First-principles data

| Compound | Symmetry | System | expt. | Theory | Result |
|---|---|---|---|---|---|
| monoclinic SeTe$_{3}$Th$_{2}$(1 0 2) slab | P2$_{1}$/m | - | - | r²SCAN+rVV10 | γ$_{surf}$ 0.68 J m⁻² |
| cubic Au$_{12}$Li$_{3}$Y(1 1 1) slab | Im-3m | slab: large | - | r2SCAN meta-GGA | ΔE_H* (r2SCAN) 0.02 eV; ΔE_S* (r2SCAN) -1.16 eV; difference in adsorption energies (H minus S) at the r²SCAN level 1.18 eV |
| orthorhombic Ba$_{2}$N$_{3}$Sb | Cmc2$_{1}$ | - | - | r2SCAN meta-GGA | average volume per atom 18.6 Å³/atom |
| trigonal Ag$_{4}$S$_{8}$Sc$_{3}$Y | P3m1 | - | - | the study of doping limits (r²SCAN, against HSE06's band edges) | E$_{F}$ − E$_{V}$ at the p-type doping limit 0.88 eV; n-type pinning energy below the CBM 1.27 eV; doping limit (lesser of n-type and p-type) 0.88 eV |
| InSb3O6(PO4)2 | C2/m | - | - | r²SCAN+rVV10 | net magnetization 0.00 μB per atom |
| monoclinic AlGaGeN$_{4}$Zn(1 0 0) slab | P2$_{1}$ | - | - | r2SCAN meta-GGA | γ$_{surf}$ 1.93 J m⁻² |
| Ti8GeSi7 | P-1 | - | - | r2SCAN meta-GGA | enthalpy of formation -0.77 eV/atom |
| cubic O$_{4}$SiV$_{2}$ | Fd-3m | - | - | r2SCAN meta-GGA | enthalpy of formation -2.63 eV/atom |
| trigonal B$_{16}$Bi$_{7}$KZr$_{12}$ | P3m1 | - | - | a learned potential, on a structure that the potential relaxed and DFT didn't | equilibrium volume V$_{0}$ from ML force field relaxation only (no DFT relaxation) 16.45 Å³/atom; energy of formation ΔE$_{f}$ from a machine-learned interatomic potential at the geometry optimized with that potential rather than DFT -0.796 eV/atom; ML-potential decomposition energy (negative if stable, structure relaxed by the potential and not by DFT) 67 meV atom⁻¹ |
| LiGdHg2Cd12S16 | Cm | - | - | r²SCAN+rVV10 | density 5.02 g/cm3; energy relative to the most stable decomposition products 49 meV atom⁻¹; cohesive energy E$_{c}$ 3.09 eV/atom |
| hexagonal KTaTe$_{2}$ | P6$_{3}$/mmc | - | - | r²SCAN+rVV10 | density 7.17 g/cm3; energy relative to the most stable decomposition products 89 meV atom⁻¹; cohesive energy E$_{c}$ 4.23 eV/atom |
| tetragonal CdIn$_{2}$Te$_{4}$ | P-42m | - | CdIn2Te4 (I-4): smallest direct gap 1.25 eV (293 K, unpolarized, optical absorption) | HSE06 hybrid DFT | calculated E$_{g}$^dir 1.53 eV |
| MoIr2 | Pnma | - | - | r2SCAN meta-GGA | enthalpy of formation -0.36 eV/atom |
| LiCoH3 | Pm-3m | - | - | r2SCAN meta-GGA | density 3.42 g/cm3; energy relative to the most stable decomposition products 18 meV atom⁻¹; cohesive energy E$_{c}$ 2.90 eV/atom; DOS at E$_{F}$ 0.06 per eV per atom |
| Pd2CuAg | R-3m | (0001) surface, sites: 1 | - | RPA, on RPBE's structures | RPA adsorption energy of O 1.28 eV; OH adsorption energy (RPA) 0.73 eV; RPA adsorption energy of O relative to that of OH 0.55 eV |
| Ca3Ge4 | Immm | - | - | r2SCAN meta-GGA | surface energy γ of the lowest-energy face in its most stable termination 0.33 J m⁻²; work function Φ for the most stable facet and termination 2.00 eV |